SiO2(101) (α-cristobalite, single SiOH: 4.9 nm⁻²), surface O atom (bonded to Si, and to Si of the adsorbate; 0.1 Å above the adsorbate-free surface's top heavy atom) beside the adsorbed product of the step O-SiH(NMe2)2* + NH3 → O-SiH(NH2)(NMe2)* + HNMe2 (earlier: SiH(NMe2)3 binds at O-H and loses NMe2 as HNMe2), adsorbed at an areal density of 0.61/nm²; r²SCAN+rVV10 (remark: the product may have lower forms); bond length O-Si 1.60 Å; bond length O-Si (to the adsorbate) 1.61 Å